Computed values

* single W adatom on the Cu(111) surface alloy with 25 at.% Zr in the outermost layer: transition-state theory on RPBE with r2SCAN+rVV10's prefactor (remark: not checked against measurements; the adatom is metastable, as it's lower once it enters or rearranges the surface; the added element's arrangement is assumed) rate per path of hopping in the easiest direction (25 °C) 1.4e+10 s⁻¹, rate per path of hopping in the easiest direction (100 °C) 3.4e+10 s⁻¹
* ferroelectric Pca2_1 HfO2(001) film sandwiched between W(110) electrodes under short-circuit conditions, 8 cation planes thick, bcc W strained to fit the film, abrupt single-domain model, polarization counted from cubic fluorite, with 1/2 O added for each outermost cation at its top interface, polarized toward the top interface: r2SCAN+rVV10 (remark: not checked against measurements; includes any change in the interface's reconstruction) energy change from the stoichiometric interface (relative to O2 at 0 K, uncorrected) -4.30 eV per O added